Crystal & Space group & System & Functional & Remark & Result & observed \\
\hline
Nb$_{7}$ReB$_{8}$O$_{32}$ & I$\bar{4}$2m, no. 121 & - & an optimally tuned hybrid with spin-orbit coupling & - & computed energy band gap 1.94 eV & - \\
CaIrIn$_{4}$(2 1 1) slab & Pmma, no. 51 & - & r²SCAN & - & surface energy 0.88 J/m² & - \\
Ba$_{2}$LaZr$_{3}$AsO$_{8}$ & Pmma, no. 51 & - & r²SCAN & - & magnetization M 0.00 μB per atom & - \\
Ba$_{7}$Ru$_{4}$O$_{15}$Cl$_{2}$ & R$\bar{3}$m, no. 166 & - & r²SCAN & - & E$_{form}$ -2.28 eV/atom & - \\
orthorhombic cobalt diselenide(1 2 0) slab & Pnnm, no. 58 & slab: large & BEEF-vdW, on RPBE's structures & - & O adsorption energy (BEEF-vdW) 1.59 eV; ΔE_OOH* (BEEF-vdW) 3.84 eV; ΔΔE_ads(O − OOH) from DFT with BEEF-vdW -2.25 eV & - \\
orthorhombic indium molybdate & - & - & HSE06 & - & V/N 18.8 A^3/atom & - \\
Ni4GeO6 & Pmma & - & r²SCAN+U & - & magnetization M 0.00 μB per atom & - \\
MgGa$_{2}$SiAs$_{4}$ & I$\bar{4}$2m, no. 121 & - & HSE06 & - & computed minimum direct energy gap 1.53 eV; ρ 4.40 g/cm³; energy above the convex hull of competing phases 14 meV per atom & - \\
CuInHfS4 & Imma & (001) surface, slab: large & the study of adsorption in HSE06 (starting from r²SCAN+rVV10's structures) & - & CO adsorption energy (HSE06) -1.05 eV & - \\
KNa$_{2}$Ba$_{2}$H$_{5}$Br$_{2}$ & I4/mmm, no. 139 & - & r²SCAN & - & ρ 3.32 g/cm³; energy above the convex hull of competing phases 48 meV per atom; E$_{coh}$ 2.75 eV/atom & - \\
Ti4VN5 & C2/m & - & r²SCAN & - & ρ 5.52 g/cm³; energy above the convex hull of competing phases 12 meV per atom; E$_{coh}$ 6.55 eV/atom; Fermi-level density of states 0.35 per eV per atom & - \\
hafnium pentatelluride & Cmcm, no. 63 & - & r²SCAN+rVV10 & - & shear modulus 13 GPa; Young's modulus 33 GPa & - \\
CuSc$_{3}$O$_{6}$ & R$\bar{3}$, no. 148 & - & r²SCAN & - & K$_{0}$ 181 GPa & - \\
Lu$_{3}$ScCr$_{6}$O$_{24}$ & C2, no. 5 & - & r²SCAN & - & V/N 13.1 A^3/atom & - \\
Pd$_{4}$ZnIn$_{3}$ & P4/mmm, no. 123 & - & r²SCAN & +2.47 eV on another face & r²SCAN adsorption energy difference ΔE_C − ΔE_CH$_{3}$ 2.91 eV & - \\
V$_{8}$CoAl & P4/mmm, no. 123 & - & r²SCAN & - & shear modulus 62 GPa; Young's modulus 162 GPa & - \\
Ag$_{8}$In$_{7}$CmTe$_{12}$Se$_{4}$ & P1, no. 1 & - & r²SCAN+rVV10 & - & K$_{0}$ 42 GPa & - \\
Ag$_{4}$FeIr$_{3}$(SO$_{4}$)$_{8}$(1 0 0) slab & C2/m, no. 12 & - & r²SCAN & perhaps lowered by a distortion & surface energy 0.64 J/m² & - \\
BaScS2 & R-3m & - & r²SCAN & - & ρ 4.32 g/cm³; energy above the convex hull of competing phases 101 meV per atom; E$_{coh}$ 5.17 eV/atom; Fermi-level density of states 0.44 per eV per atom & - \\
Hf$_{7}$TeO$_{16}$ & C2, no. 5 & - & r²SCAN & - & K$_{0}$ 94 GPa & - \\
K2Mg2AsP & P4mm & - & HSE06 & - & V/N 25.9 A^3/atom & - \\
CaGe$_{4}$O$_{9}$ & C2, no. 5 & - & r²SCAN & - & ρ 4.63 g/cm³; energy above the convex hull of competing phases 35 meV per atom; E$_{coh}$ 5.10 eV/atom & CaGe4O9 (hexagonal): density = 4.61 g/cm³ \\
CsGaH3 & P-3m1 & - & r²SCAN & - & V/N 21.8 A^3/atom & - \\
Sc5ZrN4 & C2/m & (100) surface & r²SCAN & - & work function 2.63 eV & - \\
Ba2PtZnC6 & P-6m2 & - & r²SCAN+rVV10 & - & shear modulus 52 GPa; Young's modulus 135 GPa & - \\
TlCu$_{2}$GeTe$_{4}$ & I$\bar{4}$2m, no. 121 & - & r²SCAN+rVV10 & - & V/N 29.7 A^3/atom & - \\
Sr$_{2}$HgO$_{3}$ & R$\bar{3}$m, no. 166 & - & HSE06 & - & computed minimum direct energy gap 3.81 eV; computed band gap with SOC 3.61 eV & - \\
Bi$_{17}$CmSb$_{6}$Se$_{36}$ & Pm, no. 6 & - & r²SCAN+rVV10 & - & E$_{form}$ -0.44 eV/atom & - \\
zinc selenite(0 0 1) slab & Pnma, no. 62 & - & r²SCAN & - & surface energy 0.21 J/m² & - \\
CuGe$_{2}$ & Cmcm, no. 63 & - & r²SCAN & - & magnetization M 0.00 μB per atom & - \\
KAlTe$_{2}$ & I4/mcm, no. 140 & - & r²SCAN+rVV10 & - & K$_{0}$ 24 GPa & - \\
Y6Al2N & Fm-3m & - & r²SCAN & - & magnetization M 0.00 μB per atom & - \\